Simulation summary

* gas-phase proton-transfer reaction WCl4I + HI → WCl3I2 + HCl: PBE0-D3(BJ)//ωB97X-D3(BJ) (remark: the same calculation in ωB97M-V missed its lab check on activation energies; strong spin-orbit coupling is left out) enthalpy of the doublet transition state relative to the separated reactants at 298 K 2.8 kJ mol⁻¹
* 4H-SiC, complex of a Cl-on-C substitution and a P-on-C substitution, 4H polytype, charge 0, Cs symmetry, local vibrational mode: the highest of 3, mainly a stretch of Si-P, in a phonon gap: PBEsol at r2SCAN's lattice (remark: its lab check passed, but had no case like this) harmonic vibrational frequency 671 cm-1
* fifth transition state in the aqueous cleavage of the Si-N bond of SiF3-N(SiH3)2 (a cluster model of silicon nitride) by H3PO4, 2 further explicit waters, etchant at 1 mol/L, associative path; at this point: H transfer: ωB97M-V/SMD//B3LYP-D4 Wiberg bond order (WBO) of the silicon–nitrogen bond to the leaving group 0.42, IAO partial charge of the central Si 1.92 e, IAO charge q(N) of the leaving atom -1.09 e
* cubic Sc2O3 (Ia-3), Al-on-Sc substitution, Wyckoff 8a site, 6-fold coordinated by O, mean neighbour distance 2.12 Å: DFT-HSE06 displacement of Al from the lattice site in charge state +2 0.19 Å
* SiH2I2(ads) → SiHI2(ads) + H(ads) on Si-terminated TaSi2(10-12), CH3-precovered at 7.9 nm⁻², simulation cell of 1.53 nm² in the surface plane: harmonic transition-state theory on rev-vdW-DF2 (remark: this method missed its lab check on clean surfaces' barriers; the surface itself rearranges; an adsorbed state may be short-lived; it may split as it lands; the layer has a lower arrangement that the search missed; the saddle is mainly another motion than the bond's breaking) 200 °C forward rate constant, log10(k/s⁻¹) 6.0, 300 °C forward rate constant, log10(k/s⁻¹) 7.1, 400 °C forward rate constant, log10(k/s⁻¹) 7.9
* Ni(iPr-dad)2 adsorbed on Ni/Si-terminated NiSi(010) (axes b < a < c), iPr-dad: 1,4-diisopropyl-1,4-diazabutadiene: detailed balance with unit sticking on r2SCAN+rVV10//rev-vdW-DF2 (remark: the same calculation in rev-vdW-DF2 missed its lab check on binding energies) lg(k_des/s⁻¹) at T = 200 °C -19.9, lg(k_des/s⁻¹) at T = 300 °C -12.8, lg(k_des/s⁻¹) at T = 400 °C -7.8
* reactant complex of the gas-phase ligand exchange TiCpCl3 + Zn(C2H5)2 → Ti(C2H5)CpCl2 + Zn(C2H5)Cl, spin multiplicity 1: ωB97X-D3(BJ) relative entropy at 298 K and 1 bar (vs. separated reactants) -198.1 J/(mol K), Hirshfeld charge of the first reactant fragment 0.16 e
* single Cu adatom at an A-type step on Cu(111) with Sn in every other edge site: transition-state theory on RPBE with r2SCAN+rVV10's prefactor (remark: the same calculation in r2SCAN+rVV10 missed its lab check on barriers; the adatom is metastable, as it's lower once it enters or rearranges the surface; the added element's arrangement is assumed) hopping rate per path along the step edge, at its foot, at 25 °C 3.9e+08 s⁻¹, hopping rate per path along the step edge, at its foot, at 100 °C 2.4e+09 s⁻¹, hopping rate per path along the step edge, at its foot, at 250 °C 1.9e+10 s⁻¹, hopping rate per path along the step edge, at its foot, at 400 °C 5.9e+10 s⁻¹